Calculated properties

Rh2ZnIn2 in P4/mbm; vdW-DF3-opt1; density of states within about 0.2 eV of the Fermi level: 0.418 states/eV per atom